Calculated properties

r2SCAN run on nickel monoaluminide (NiAl) (No. 221), Hf impurity, rich limits set by the pure elements or spontaneous vacancies, ignoring other compounds (remark: this method missed its lab check; this route is in doubt) finished: activation energy for Ni-vacancy-mediated diffusion at equilibrium under Ni-rich conditions, referenced to the most stable site = 6.75 eV, equilibrium activation energy Q for diffusion via Al vacancies in the Ni-rich limit, measured from its lowest-energy site = 2.74 eV, equilibrium activation energy Q for diffusion via Ni vacancies in the Al-rich limit, measured from its lowest-energy site = 3.58 eV, activation energy for Al-vacancy-mediated diffusion at equilibrium under Al-rich conditions, referenced to the most stable site = 3.80 eV
RPBE on r2SCAN geometries run on NiSi (Pnma), dissolved W, rich limits set by the pure elements or spontaneous vacancies, ignoring other compounds (remark: the same calculation in r2SCAN missed its lab check) finished: activation energy for Ni-vacancy-mediated diffusion at equilibrium under Ni-rich conditions, referenced to the most stable site = 3.91 eV, equilibrium activation energy Q for diffusion via Ni vacancies in the Si-rich limit, measured from its lowest-energy site = 2.98 eV